DFT results

Ga1 N4 Sc3 (P4/mmm) by rev-vdW-DF2 -> theoretical widest gap near the Fermi level 0.244 eV, theoretical gap between filled and empty levels 0.244 eV
CoAs2 (P21/c), (010) surface, 5.8 Å film by SevenNet-l3i5 (machine-learned potential) -> surface energy 1.06 J/m2
O15 Pb5 Ti2 Zr3 (Cm), Ga on the Pb site (Ga(Pb)) (site 3 of 5), 1 out of 5 by PBEsol (remark: doubtful) -> largest spin moment on one atom 0.143 μB
hexagonal PdTe, neutral vacancy on the Pd sublattice (V(Pd)), supercell of 32 atoms, under palladium-rich conditions by AM05 (remark: doubtful: it includes the strain energy of another functional's geometry) -> formation energy 0.60 eV